Calculated properties

Ni7As2Te (I4/mmm), Zn substituting for Ni (12-fold site), 7.14% Zn
functional: r2SCAN
lattice parameter a: 3.901 angstrom
cell parameter along the c axis: 17.50 angstrom
⟨dNN⟩ (dopant site, 12-fold coordination): 2.658 angstrom
ΔV_atom/V_atom: 2.022 %

Sn4VS3Se7 (P3m1), Bi_Sn (site 2 of 4), 1 in 12
functional: rVV10
lattice parameter a: 3.829 angstrom
cell parameter along the c axis: 29.62 angstrom
⟨dNN⟩ (dopant site, 6-fold coordination): 2.884 angstrom
ΔV_atom/V_atom: 0.799 %